Simulation summary

Task: estimate the r²SCAN+rVV10 with HSE06 band edges result for monoclinic lanthanum oxyorthosilicate (010) grown on hexagonal tungsten disulfide (0001).
Answer: valence band offset (La₂SiO₅ relative to WS₂) -1.57 eV and conduction band offset (La₂SiO₅ relative to WS₂) 3.17 eV

Q: What does r²SCAN+rVV10 with HSE06 band edges give for monoclinic zirconium triselenide (001) grown on trigonal GST (0001)?
A: The valence band offset (ZrSe₃ relative to Ge₂Sb₂Te₅) is -0.64 eV and the conduction band offset (ZrSe₃ relative to Ge₂Sb₂Te₅) is -0.02 eV.